Simulation summary

## Ga2PAs (space group C2/m), (1 0 0) face, d_slab = 13.1 Å
PBE results
electron affinity χ: 4.39 eV

## K2WO4 (space group P-1), Mo substituting for W (MoW), 1 of 4 replaced
r²SCAN results
lattice parameter a: 6.082 Å
cell parameter along the b axis: 6.898 Å
c-axis length: 7.535 Å
⟨dNN⟩ (dopant site, 4-fold coordination): 1.774 Å
ΔV/V (per-atom volumes): -0.320 %

## Li2FeCoP2 (space group P-4m2)
PBE results
electronic density of states near the Fermi level (within about 0.4 eV): 0.314 states/eV per atom

## CsGeCl3 (space group P21/m)
PET-OMat-S (machine-learned potential) results
ΔEf: -1.54 eV atom⁻¹

## CoPt2NiSi2 (space group R3m), (11-20) face, d_slab = 7.7 Å
PBEsol results
surface formation energy: 2.15 J/m^2

## GaAlAs2 (space group P3m1), Mg substituting for Al (MgAl) (site 3 of 3), 1 of 9 replaced
MACE-MPA-0 (machine-learned potential) results
substitutional energy: 0.48 eV

## CdHg2Te3 (space group P3m1), Br substituting for Te (next to 4 Hg), 1 in 12
LDA results
calculated E_gap (HOMO-LUMO): 0.000 eV

## Zn3S2Se (space group Cm), Cl substituting for Se (ClSe) (site 2 of 2), 1 of 6 replaced
r²SCAN results
remark: doubtful: it includes the strain energy of another functional's geometry
substitutional energy: 1.65 eV